[LDA] Ba2SrMg (P4/mmm), (110) surface, 18.3 Å film (remark: doubtful: the differences between the cells may be largely numerical noise or rounding): work function φ = 2.70 eV